| formula | space group | system | method | remark | result |
|---|---|---|---|---|---|
| Mn2SiGe | P2_1 | - | PBEsol | - | computed band gap 0.00 eV |
| Mg2Ir2Si | P4/mbm | (1 0 0) surface plane, 9.1 Å thin film | PBEsol | - | computed band gap 0.00 eV |
| La4AuBr5 | C2/m | (0 1 0) surface plane, 6.1 Å thin film | vdW-DF2 | doubtful: it includes the strain energy of another functional's geometry | surface energy per unit area 0.56 J m-2 |
| PtAgCu2 | P4/mmm | - | EV93 | - | DOS near EF (about ±0.4 eV) 0.405 states/eV per atom |